{"compound": "Al1 Ba2 Sb1 Te5", "space_group": "Pnma, no. 62", "method": "r²SCAN+rVV10", "lowest optical phonon frequency [cm⁻¹]": 33, "maximum zone-center phonon frequency with LO-TO splitting [cm⁻¹]": 343}
{"compound": "Ba3 Ir1 O9 Sc2", "space_group": "P-3m1, no. 164", "method": "r²SCAN", "lowest optical phonon frequency [cm⁻¹]": -45}
{"compound": "NbV3O10", "space_group": "I4/mmm", "method": "r²SCAN+rVV10", "lowest optical phonon frequency [cm⁻¹]": -201, "maximum zone-center phonon frequency with LO-TO splitting [cm⁻¹]": 1071}
{"compound": "MgV2O4", "space_group": "I41/a", "method": "r²SCAN+U", "lowest optical phonon frequency [cm⁻¹]": 182}
{"compound": "Ca1 Fe2 Na3 O12 P3", "space_group": "P-1, no. 2", "method": "r²SCAN+U", "lowest optical phonon frequency [cm⁻¹]": 67}
{"compound": "F6 Mg1 Mn1 Na2", "space_group": "Pna2_1, no. 33", "method": "r²SCAN+U", "lowest optical phonon frequency [cm⁻¹]": 60}
{"compound": "VBO4", "space_group": "P2/c", "method": "r²SCAN", "lowest optical phonon frequency [cm⁻¹]": 56, "negative-permittivity bandwidth in the 770–1250 cm⁻¹ range [cm⁻¹]": 195}
{"compound": "O3 W1", "space_group": "R3m, no. 160", "method": "r²SCAN", "lowest optical phonon frequency [cm⁻¹]": 236, "negative-permittivity bandwidth in the 770–1250 cm⁻¹ range [cm⁻¹]": 201}